{"formula": "a-InGaZnO₄ (cooling rate 270 K/ps)", "case": "In atom (bonded to 4 O; 3.61 Å from the defect) at an O vacancy holding one H (charge +1; as H on metal; the missing O was bonded to 2 In and 2 Zn; nearest metals Zn at 2.0 Å, Zn at 2.0 Å, In at 2.1 Å, Zn at 3.2 Å and Ga at 3.3 Å)", "xc": "LAK on r2SCAN geometries", "remark": "such values missed their lab check, which had only other elements; a learned potential made the glass; includes a lasting rearrangement of the glass", "¹¹⁵In NMR quadrupolar coupling parameter C_Q [MHz]": 149}